gas-phase dissociation Ir(acac)(C2H4)⁻ → Ir(C2H4)⁻ + acac, acac: acetylacetonato
functional: ωB97M-V//ωB97X-D3(BJ)
remark: not checked against measurements; a ground state's spin is unsure; spin-contaminated
ΔE of dissociation at 0 K: 4.42 eV

dissociative electron capture by SiH(NH₂)₃ in the gas phase giving SiH(NH₂)₂ + NH₂⁻
functional: r²SCAN-D4//ωB97X-D3(BJ)
remark: not checked against measurements
thermodynamic threshold energy at 0 K: 3.89 eV

gas-phase formation of Ta(SiCl₃)Br₄ and HBr from TaBr₅ and SiHCl₃ by silylation
functional: r²SCAN-D4//ωB97X-D3(BJ)
remark: not checked against measurements
enthalpy change of the reaction at 298 K: 121.8 kJ/mol

cubic CoSi₂ (#225), freestanding 1.84-nm-thick (111)-oriented thin film, 18 atomic layers, Si termination top and bottom, bulk-truncated d12(Si–Co) = 0.77 Å, ordered H adatoms (8.2 nm⁻²) on the top face only, 300 K, I ∥ [12̄1]
functional: PBEsol on rescaled r²SCAN geometries
remark: not checked against measurements
width-normalised Sharvin conductance GSh/W: 16.2 G₀/nm
ballistic conductance per unit cross-sectional area: 0.683 ×10¹⁵ S/m²
Sharvin conductance per unit area relative to the bulk value: 0.834
σ/σ_bulk (same constant τ): 0.673
ballistic conductance ratio G/G_clean (same crystallographic direction): 0.842

monoclinic ZrO₂ (#14), oxygen–zirconium divacancy (VO–VZr), charge -1, spin 1/2, on the O site with 3 Zr at a mean 2.09 Å, about C1 symmetry, nucleus: Zr with 7 O at 2.06 to 2.26 Å, 2.22 Å from the atom with the most spin
functional: PBEsol on HSE06 geometries
remark: this charge is never the stable one
quadrupolar coupling constant of ⁹¹Zr: -25.6 MHz
site spin magnetisation (Voronoi-cell integration): -0.013 electrons

amorphous In-Ga oxide (In:Ga = 1:1), Ga atom (bonded to 4 O; 3.84 Å from the defect) at an O vacancy (charge 0; the missing O was bonded to 1 In and 2 Ga; nearest metals Ga at 1.7 Å, Ga at 1.7 Å, In at 2.5 Å, In at 2.9 Å and Ga at 3.2 Å)
functional: LAK on r²SCAN geometries
remark: such values missed their lab check; a learned potential made the glass
⁷¹Ga quadrupolar coupling constant C_Q: -8.7 MHz

gas-phase reaction Al(Me-amd)Cl2 → Al(Me-amd)Cl + Cl, Me-amd: N,N'-dimethylacetamidinate
functional: ωB97M-V//PBE0-D3(BJ)
remark: not checked against measurements
reaction enthalpy ΔrH at T = 298 K: 531.1 kJ/mol

gaseous ZrCl2(OH)2, name: dichlorodihydroxozirconium
functional: binary-encounter-Bethe (BEB) theory on Hartree-Fock orbitals with an ωB97M-V threshold
remark: not checked against measurements; Hartree-Fock's electronic state may differ from DFT's
total electron impact ionisation cross-section at 12 eV: 0.0753 Å²
total electron impact ionisation cross-section at 15 eV: 1.26 Å²
total electron impact ionisation cross-section at 20 eV: 4.32 Å²
total electron impact ionisation cross-section at 30 eV: 8.50 Å²
total electron impact ionisation cross-section at 50 eV: 12.1 Å²
total electron impact ionisation cross-section at 70 eV: 13.0 Å²

cubic diamond (C), substitutional Sb dopant (SbC), charge state q = 0, spin S = 1/2, defect density 1×10²⁰ cm⁻³
functional: r²SCAN + T-matrix and Boltzmann transport
remark: this method missed its lab check; leaves out scattering by the defect's spin or reorientation; rough, as its electronic state depends on the k-points; the force constants are rough; sensitive to a small gap between the defect's levels
κL reduction at 300 K: 83 %
Δ(1/κ) at 300 K: 2.1 m K/kW

the aqueous cleavage of the Si-N bond of Si(NH2)2F-NH2 (a cluster model of silicon nitride) by F⁻, 3 further explicit waters, etchant at 1 mol/L, associative path
functional: ωB97M-V/C-PCM//B3LYP-D4
remark: this method missed its lab check; the change with temperature is unreliable; ωB97M-V's Si-N barriers are far below those from measured etch rates
decadic logarithm of the Eyring–Polanyi rate per bond in s⁻¹ at 80 °C with etchant at 1 mol dm⁻³: -0.6

ZnInGaO4 (R3m), Sb on Ga's site
functional: r²SCAN
no. of unpaired electrons for defect charge +2: 0.0
no. of unpaired electrons for defect charge +1: 1
no. of unpaired electrons for defect charge 0: 0.0

β-Si3N4 (P63/m), interstitial Pt, net spin 1 μB at charge -1 and 0 μB at charge -2
functional: r²SCAN
remark: one charge is never the lowest (negative U); this method missed its lab check
ε(−1/−2) − Ev: 3.26 eV
Ec − ε(−1/−2): 1.73 eV